Within DFT-LDA, rubidium potassium nitride (RbKN₆) (I422, #97) is found to have a formation energy from the elements of -0.64 eV atom⁻¹.
As measured, WO3 (yellow, P21/c) has a formation enthalpy of -840 kJ/mol (298 K). tungsten trioxide (Cc, #9) was studied in DFT (PBEsol) (remark: doubtful), where its formation energy from the elements equals -2.21 eV atom⁻¹.
Within SevenNet-l3i5 (machine-learned potential), rubidium potassium tin antimonide (RbK₂SnSb₃) (Cm, #8) is found to have a formation energy from the elements of -0.40 eV atom⁻¹.
A two-dimensional structure of vanadium platinum selenide (VPtSe₄) (C2/m, #12) (1-layer) was studied in r2SCAN+D3(BJ), where its formation energy from the elements equals -0.50 eV atom⁻¹.
lithium tin arsenide (LiSnAs) (R3̄m, #166) was studied in DFT-LDA, where its formation energy from the elements equals -0.39 eV atom⁻¹.
Pd3Cu2 (P4/mmm) was studied in optB88-vdW (remark: doubtful: it includes the strain energy of another functional's geometry), where its formation energy from the elements equals -0.07 eV atom⁻¹.
Within r2SCAN+SOC, iridium aluminum germanide (Ir₂Al₈Ge) (C2/m, #12) (remark: doubtful: it includes the strain energy of another functional's geometry) is found to have a formation energy from the elements of -0.48 eV atom⁻¹.
Within DFT-LDA, calcium tin telluride (CaSn₂Te₃) (P3̄m1, #164) (remark: doubtful: it includes the strain energy of another functional's geometry) is found to have a formation energy from the elements of -0.69 eV atom⁻¹.
potassium calcium bismuth oxide (KCa₂BiO₅) (Immm, #71) was studied in mBEEF (remark: doubtful: it includes the strain energy of another functional's geometry), where its formation energy from the elements equals -2.16 eV atom⁻¹.
In experiments on YB4 (P4/mbm), the formation enthalpy is -261.7 kJ/mol (UB4 type, 298 K, reaction calorimetry with Pt). YB4 (P4/mbm) was studied in SevenNet-l3i5 (machine-learned potential), where its formation energy from the elements equals -0.60 eV atom⁻¹.
Within r2SCAN meta-GGA, the Sr-Y-Au-Zn compound SrYAu₂Zn₂ (P3̄m1, #164) is found to have a formation energy from the elements of -0.69 eV atom⁻¹.
the Mo-Ir-Rh-Ga compound MoIr₂Rh₄Ga (P4/mmm, #123) was studied in OFR2, where its formation energy from the elements equals -0.30 eV atom⁻¹.